Calculated properties

crystal; space group; case; theory; remark; result
Fe4Mo(110) surface; No. 87; slab thickness = 9.0 Å; r²SCAN; doubtful; "mean density of states in a window of roughly ±0.2 eV centred on E_F 0.632 states/eV per atom; spin polarisation of the electronic states near the Fermi level -17.49 %; largest atomic spin magnetic moment 2.906 μ_B"
LaAgCu; C2/m; (001) surface, 11.5 Å film; HSEsol; -; mean density of states in a window of roughly ±0.2 eV centred on E_F 0.521 states/eV per atom
Ca2InPd4Sb3; No. 115; neutral Ca antisite on the Pd site (Ca_Pd) (site 2 of 3), pure-element reservoirs, 30-atom supercell; HSE06; doubtful: it includes the strain energy of another functional's geometry; ΔE_f 0.67 eV
FeGaPt3(001) surface; No. 15; slab thickness = 6.6 Å; PBEsol; -; surface formation energy 1.70 J/m²
MoRhTaTi(110) surface; No. 216; slab thickness = 4.4 Å; PBEsol; -; surface formation energy 2.61 J/m²
Ag2Ga3La3Ni; No. 189; -; HSE06; -; calculated bandgap 0.00 eV
LaYO4; Cm; -; EV93; -; directionally averaged hole effective mass (harmonic mean) 1.738 m0
BaSiTe3(100) surface; No. 2; slab thickness = 11.3 Å; MACE-MPA-0+D3(BJ) (machine-learned potential); -; surface formation energy 0.27 J/m²